Calculated properties

ZrSn2Se6 (P-3m1), Cl substituting for Se (Cl_Se) (site 3 of 3), 1 in 24 | rev-vdW-DF2 (remark: doubtful: it includes the strain energy of another functional's geometry) | substitution energy -0.91 eV
Sc5Sb4Se (Immm), (001) surface, 10.1 Å film | SOGGA | work function 3.96 eV
Fe4Co5 (I4/mmm), Ru substituting for Fe, 1 in 12 | r2SCAN meta-GGA | density of states within about 0.4 eV of the Fermi level 0.588 states/eV per atom | spin polarisation near the Fermi level -52.75 % | net spin moment of the cell 61.46 μB | largest spin moment on one atom 3.013 μB
Y2GeCl2 (R-3m), atomically thin sheet, 2 layers | vdW-DF | calculated smallest direct gap 0.650 eV
TiNiCo6 (Fm-3m) | PBEsol+SOC | net magnetic moment 1.04 μB per atom
Al4CO4 (aluminum tetraoxycarbide) (Cmc2_1) | HSE06@PBE | calculated smallest direct gap 5.292 eV
Ca3LaAl8 (R3m), neutral Ca vacancy (V_Ca) (next to 12 Al, 1 Ca and 3 La), 48-atom cell, from the pure elements | r²SCAN+SOC | formation energy 1.88 eV
Mg2Cu (Fddd) | r2SCAN meta-GGA | density of states within about 0.4 eV of the Fermi level 0.302 states/eV per atom
PbMn2Br6, Cl substituting for Br (next to 3 Mn) in a sheet, 1 in 18 | HSE06 hybrid DFT | electron affinity 3.14 eV
VSe2 (vanadium diselenide) (P-6m2), S substituting for Se (S_Se) (site 1 of 4), 1 in 24 | rVV10 | density of states within about 0.4 eV of the Fermi level 0.444 states/eV per atom | spin polarisation near the Fermi level -37.09 % | net spin moment of the cell 11.07 μB | largest spin moment on one atom 0.919 μB
Ta3V2C5 (C2/m) | r2SCAN meta-GGA | density of states within about 0.2 eV of the Fermi level 0.319 states/eV per atom
Ni3GeSi2 (P2_1/m) | HSE06 hybrid DFT (remark: doubtful: it includes the strain energy of another functional's geometry) | formation energy -0.39 eV per atom
Ca4Cu (Cc), Zn substituting for Cu (Zn_Cu), 1 in 6 | DFT (PBEsol) | density of states within about 0.4 eV of the Fermi level 0.969 states/eV per atom
zinc-blende boron arsenide, Mn substituting for B (Mn_B), 1 in 27 | PBEsol+DMFT | largest lasting moment of a d shell in the paramagnet 4.035 μB | largest instantaneous moment of a d shell 4.169 μB
BaMg2Si2 (I4/mmm) | r2SCAN meta-GGA | lattice constant a 4.655 Å | lattice constant c 11.01 Å [experimental value: a = 4.65, c = 11.09 Å (ThCr2Si2 type)]
Pd2AgSe4 (I4_1/amd), Cu substituting for Ag (Cu_Ag), 1 in 4 | r2SCAN meta-GGA | substitution energy -0.19 eV